First-principles data

* unsupported (101) nanosheet comprising 6 cationic layers of t-ZrO2 (P42/nmc), indexed on a 3.6 × 3.6 × 5.2 Å cell, bare, doped with 1 Si for Zr per 45 Å² cell, dopants in the middle layers: one-shot HSE06 on r2SCAN+rVV10 orbitals and geometries (remark: not checked against measurements; the k-mesh can miss a band edge) ionisation energy on the higher-vacuum-level side 7.95 eV, ionisation energy on the lower-vacuum-level side 7.86 eV, higher-vacuum-level-side electron affinity 2.42 eV, electron affinity of the surface with the lower vacuum level 2.33 eV, calculated energy gap (counting any surface states) 5.53 eV
* M-phase (P21/c) HfO2 (-101) film with 8 layers of metal ions and vacuum on both sides, 35 Å² surface cell, 2 × (one O swapped for 2 F) on each of the top and bottom faces: one-shot HSE06 on r2SCAN+rVV10 orbitals and geometries (remark: this method missed its lab check; the k-mesh can miss a band edge) bulk-referenced ionization potential (average of the two surfaces) 10.01 eV
* free-standing (111) slab of polar orthorhombic (Pca21) Hf0.5Zr0.5O2 with 5 cation layers, polarization along the c axis, alternating Hf/Zr layers, coverage of 4 H2O per 45 Å² on each surface: r2SCAN+rVV10 (remark: not checked against measurements; some molecules are loosely bound and turn easily; sensitive to the arrangement of H; the k-mesh can miss a band edge) ionization energy I at the face with positive polarization charge 4.59 eV, VBM depth below the vacuum level of the negative polar face 6.04 eV, χ (P⁺ surface) 1.09 eV, E_vac − E_CBM at the negative polar face 2.54 eV, calculated energy gap (counting any surface states) 3.50 eV
* free-standing (111) slab of polar orthorhombic (Pca21) ZrO2 with 5 cation layers, polarization along c, HCl adsorbed on both sides, 3 per side per 46 Å² surface cell: one-shot HSE06 on r2SCAN+rVV10 orbitals and geometries (remark: not checked against measurements; it may have no barrier to the lower form; sensitive to the arrangement of H; only metastable; the k-mesh can miss a band edge) ionization energy I at the face with positive polarization charge 6.65 eV, VBM depth below the vacuum level of the negative polar face 8.65 eV, χ (P⁺ surface) 3.13 eV, E_vac − E_CBM at the negative polar face 5.14 eV, calculated energy gap (counting any surface states) 3.52 eV
* freestanding rutile-type SnO2 (P42/mnm) nanosheet with (100) faces and a thickness of 6 cation layers, 2×1 cell of area 30 Å², 2 O on each side replaced one-for-one with NH: r2SCAN+rVV10 (remark: the same calculation in HSE06 missed its lab check; sensitive to the arrangement of H; the k-mesh can miss a band edge) ionization energy from the bulk VBM at the surface with the higher vacuum level 7.21 eV, IP (bulk VBM, lower-vacuum-level side) 6.16 eV